Ta5Ru6Ni (space group Immm), (001) surface, 12.8 Å film by PBEsol → electronic density of states near the Fermi level (within about 0.2 eV) 0.732 states/eV per atom
B2 TiCo, bismuth replacing cobalt, 1 in 16 by v2-sregTM → electronic density of states near the Fermi level (within about 0.4 eV) 0.836 states/eV per atom, spin polarisation of the electronic states near the Fermi level 57.92 %, total spin moment per cell 16.09 μB, maximum local spin moment 1.284 μB
Sc₂GeSe (space group R3̄m), neutral selenium monovacancy, 28-atom cell by r²SCAN → average outward displacement of the defect's nearest neighbors 0.048 angstrom, largest displacement magnitude among host-lattice atoms 0.050 angstrom
ordered K₀.₂₅Na₁.₇₅O (space group P3m1) by PBEsol (remark: doubtful) → direction-averaged optical dielectric constant 4.160, long-wavelength refractive index n∞ averaged over polarisation directions 2.040
Fe₇Co₂ (space group P3̄m1) by PBEsol → electronic density of states near the Fermi level (within about 0.2 eV) 0.652 states/eV per atom, spin polarisation of the electronic states near the Fermi level 17.01 %, maximum local spin moment 2.591 μB
ScTe₄ (space group P4/mcc), (101)-oriented surface, 9.7 Å film by HSE06 → calculated energy band gap 0.66 eV
ordered Cd₀.₇₅Zn₀.₂₅S₀.₂₅Te₀.₇₅ (space group R3m), (112̄0)-oriented surface, 11.0 Å film by HSE12 → calculated energy band gap 2.35 eV
Li₂ZnSnS₄ (space group Pc), sodium replacing lithium (site 1 of 2), 1 in 8 by r²SCAN → cell parameter a 6.424 angstrom, lattice constant b 6.751 angstrom, cell parameter along the c axis 10.33 angstrom, average bond length at the dopant site (4 nearest neighbors) 2.667 angstrom, relative change in mean atomic volume 2.312 %
ordered Hf₀.₂₅Zr₀.₇₅S₂ (space group R3̄m), two-dimensional (2D) nanosheet, 3 layers by HSE06+D3 → calculated Eg (direct) 1.826 eV
Ba₂Mg₆Ge₃ (space group P31m), silicon replacing germanium, 1 in 9 by r²SCAN → energy of substitution 0.48 eV
Cs₂PdSe₂ (space group Immm) by HSE06 → mean atomic volume 32.8 Å³ per atom
ordered Cd₀.₂Hg₀.₈Se₀.₆S₀.₄ (space group P1) by PBEsol → excess enthalpy over a mechanical mixture of I4̄ CdHg₄Se₅ and I4̄ CdHg₄S₅ 4.707 meV atom⁻¹
Ba3SrCu4O6 (space group P1) by MACE-MPA-0+D3(BJ) (machine-learned potential) → mean atomic volume 20.4 Å³ per atom
NiYb, thin (010)-oriented layer, about 10 Å thick by HISS → vacuum work function 3.24 eV
Fe₃Ni (space group R3̄m), (0001)-oriented surface, 5.7 Å film by HISS → electronic density of states near the Fermi level (within about 0.2 eV) 0.100 states/eV per atom, spin polarisation of the electronic states near the Fermi level 65.36 %, maximum local spin moment 3.336 μB
Ga₂S₂Te (space group Cc) by PET-OMAD-S+D3(BJ) (machine-learned potential) → mean atomic volume 23.5 Å³ per atom